A (110) film of FeP4 (about 9 Å thick, with Sb for the outermost P) was studied in r2SCAN meta-GGA, where its electron affinity equals 3.89 eV.
The (110) surface of Sr2RuH6 (Fm-3m) (5.3 Å film) was studied in HSE06 hybrid DFT, where its surface energy equals 0.69 J/m2.
The (11-20) face of SnGe$_3$C$_2$ (P3m1) (3.6 Å thick film) was studied in r2SCAN meta-GGA, where its calculated smallest direct gap equals 0.452 eV.
Within r2SCAN meta-GGA, the (311) face of fluorite-type AuIn$_2$ (5.9 Å thick film) is found to have a work function of 4.22 eV.
Within DFT (PBEsol), W substituting for Zn (site 2 of 2) in Zn3V2O8 (Cmce) (1 in 6) (remark: doubtful) is found to have a substitution energy of 1.65 eV.
The (100) face of Hf$_2$CuGa$_2$ (P4/mbm) (12.7 Å thick film) was studied in r2SCAN meta-GGA, where its work function equals 4.10 eV.
Within r²SCAN+rVV10, a neutral vacant As site (VAs) in Co$_3$NiAs$_3$S$_5$ (R3) (calculated in a cell of 24 atoms) is found to have a density of states within about 0.4 eV of the Fermi level of 0.303 states/eV per atom, a spin polarisation near the Fermi level of 51.63 %, a net spin moment of the cell of 2.995 μB and a largest spin moment on one atom of 1.206 μB.
Within r2SCAN meta-GGA, HfZr$_3$O$_8$ (I-42m) is found to have an onset of strong absorption (10 per μm) of 5.011 eV, a reflectance at 589 nm of 15.20 %, a refractive index at 589 nm of 2.278, an extinction coefficient at 589 nm of 0.000, a refractive index at 193 nm of 2.975 and an extinction coefficient at 193 nm of 0.963.